* orthorhombic HfTiPd4 (No. 65): WC calculated electronic band gap 0.00 eV